First-principles data

## HfTaNbMo₃ [Cmm2]
r2SCAN results
electron-phonon coupling strength λ: 0.751
electron mean free path at 300 K: 5.312 nm